Simulation summary

[r²SCAN] Fe3Al2Si3 in P-1, #2, nitrogen at an interstitial site (N_i) (remark: may include the filling of a band): binding energy of a single interstitial N atom = -1.03 eV
[r2SCANh] Cu8MnAl15O32 in C2/m, #12: computed VBM–CBM gap = 0.00 eV
[r²SCAN] Zn8Ge3Si4CP16 in I-4, (105) surface: surface energy = 0.97 J/m^2
[r²SCAN] Cr2SiO4 in Fddd, neutral Cr vacancy, Cr-rich: ΔEf = 2.16 eV
[r²SCAN] CaAgZn in C2/m, #12, (20-1) facet: E_vac − EF = 2.88 eV
[r2SCAN+rVV10] PbCu2SiS4 in P3_221, #154: elongation of the Wulff shape = 1.04, flatness of the Wulff polyhedron = 1, area fraction of the dominant facet family in the Wulff shape = 37 %, average surface energy γ_avg of the Wulff particle = 0.536 J/m^2, E_f of a 5 nm nanoparticle = -0.498 eV/atom, sphericity Ψ of the equilibrium particle shape = 0.92
[r²SCAN] hexagonal Y3Ge5 in P-62c, #190: E_form = -0.77 eV/atom
[r2SCAN+rVV10] ilmenite cadmium metastannate in R-3, #148: E_form = -1.71 eV/atom
[r²SCAN] Ca3Mo2O7 in Cmc21: computed VBM–CBM gap = 0.45 eV
[r²SCAN] CeZnGeO in P4/nmm, (101) surface: E_vac − EF = 4.32 eV
[r²SCAN] CaCu2Sn2 in P4/nmm, (201) surface: surface energy = 0.86 J/m^2
[r²SCAN] Li2BaSiS4 in I-42m, #121: volume per atom = 22.0 Å³ per atom
[r²SCAN] Ca2Ge7O16 in P-4b2, #117: theoretical density = 4.66 g/cc, formation energy with respect to competing phases = 2 meV/atom, crystal binding energy relative to isolated atoms = 5.19 eV/atom
[GGA-PBEsol] La3Si in P4_2/n, #86, (210) facet: surface energy = 0.92 J/m^2
[r²SCAN] copper(I) orthovanadate in I-42m, #121: E_form = -1.34 eV/atom
[HSE] sulvanite-type Cu3TaS4 in P-43m: volume per atom = 21.7 Å³ per atom
[r2SCAN+rVV10] GeBrF in P2_12_12_1, #19: magnetization M = 0.00 μB/atom
[rev-vdW-DF2] Bi2OS2 in P4/nmm, #129: magnetization M = 0.00 μB/atom
[r²SCAN] CaSiN in P-3m1, #164: theoretical density = 2.66 g/cc, formation energy with respect to competing phases = 237 meV/atom, crystal binding energy relative to isolated atoms = 4.78 eV/atom
[r²SCAN] Ba6ZnHf(BO3)6 in R-3, #148: theoretical density = 5.38 g/cc, formation energy with respect to competing phases = 23 meV/atom, crystal binding energy relative to isolated atoms = 6.36 eV/atom
[r2SCAN+rVV10] InSnSb in P3m1, #156, sulfur at an interstitial site (S_i): lattice volume expansion due to a single sulfur interstitial = 31.9 Å3, Δμ_tot of the cell upon incorporation of a single S atom = 0.00 μB
[r²SCAN] SrTl2 in P6_3/mmc, #194: G-modulus = 21 GPa, Young's modulus E = 52 GPa
[r2SCAN+rVV10] 6R-CaGe2 in R-3m: G-modulus = 40 GPa, Young's modulus E = 98 GPa
[r2SCAN+rVV10] Cs3K in P6_3/mmc, #194, (21-30) facet (remark: perhaps lowered by a distortion): surface energy = 0.11 J/m^2
[derived from HSE06, and from the study of self-trapping (r2SCAN, with the carrier's self-interaction removed), with any spin-orbit correction] sinoite (disilicon dinitride oxide): computed bandgap with any SOC correction, minus the depth of the electron polaron level = 3.35 eV
[r2SCAN+U] NiMnSc2O6 in P2_1/c, #14, neutral missing manganese atom (VMn): M_tot(with vacancy) − M_tot(pristine) = -7 μB
[r2SCAN+D4] Ti3Te2 in I4/mmm, #139: maximum local magnetic moment = 0.95 μB, spontaneous magnetization = 0.00 T, absolute value of the spin polarization at EF = 0.00 %, lowest energy among non-FM spin configurations, referenced to FM = -48 meV per magnetic atom
[r²SCAN] CaNi2F6 in P-31m, (11-20) surface: surface energy = 0.79 J/m^2
[PET-MAD, on structures that it relaxed and DFT didn't] ZrIrZn in Cmcm, #63, (130) facet (remark: on (130), next to Ir and Zr): dissociation barrier of adsorbed H2 (MLIP, on MLIP-relaxed structures) = 0.13 eV, transition-state energy ETS for dissociative adsorption of H2 (ML force field for both relaxation and energies) = -0.17 eV
[r2SCAN+rVV10] AgInTeSe in Cc, #9: volume per atom = 30.5 Å³ per atom
[r²SCAN] SmSnF7 in P2_1/c, #14 (remark: 4f moments left out): magnetization M = 0.00 μB/atom
[B3LYP] La7CeAg8O16 in R-3m, #166: E_form = -2.48 eV/atom